Simulation summary

Crystal; Case; Method; Remark; Result
GaN; nearest-neighbor B_Ga–V_Ga pair, N↑ − N↓ equivalent to 3 μB at q = 0 and 2 μB at q = -1, higher-lying local minimum at q = -1; DD-r²SCAN; "the spin is unsure; the carrier moves to other atoms on the way, and a lower barrier may exist; the carrier changes its orbital on the way; such barriers missed their lab check, and real ones can be far lower"; Marcus capture barrier (hole capture at charge -1) 0.62 eV
sinoite (Si2N2O); V_Si, N↑ − N↓ equivalent to 0 μB at q = -2 and 1 μB at q = -3, higher-lying local minimum at q = -2; HSE06 hybrid DFT; "a lower electronic state was found; other motions may carry the capture; the carrier changes its orbital on the way; one vibration describes it poorly; such barriers missed their lab check, and real ones can be far lower"; Marcus capture barrier (hole capture at charge -3) 0.05 eV
m-ZrO2; Rh_Zr, N↑ − N↓ equivalent to 1 μB at q = -4 and 0 μB at q = -5, higher-lying local minimum at q = -5; HSE06 hybrid DFT; "one charge is never the lowest (negative U); it has rearranged away from the named sites; a lower electronic state was found; one vibration describes it poorly; the host also self-traps holes; such barriers missed their lab check, and real ones can be far lower"; Marcus capture barrier (hole capture at charge -5) 1.94 eV
ZnO; nearest-neighbor V_O–V_O pair, N↑ − N↓ equivalent to 1 μB at q = +3 and 0 μB at q = +2; DD-r²SCAN; "one charge is never the lowest (negative U); the pair isn't bound at some charges; such barriers missed their lab check, and real ones can be far lower"; "Marcus capture barrier (electron capture at charge +3) 0.35 eV; classical capture barrier from the configuration-coordinate curves (hole capture at charge +2) 0.01 eV; Marcus capture barrier (hole capture at charge +2) 0.00 eV"